Calculated properties

## Cu diffusion along the Ir(111)/N-terminated TiN(111) coincidence interface, near-coincidence 16:13 cell, rotated through 13.9°, TiN layer under 0.8% and 0.8% in-plane strain
RPBE results
remark: the same calculation in r2SCAN missed its lab check; an idealized interface
diffusion barrier of the Cu interstitial or interstitialcy along [-101]: 1.58 eV
diffusion barrier of the Cu interstitial or interstitialcy along [1-21]: 1.58 eV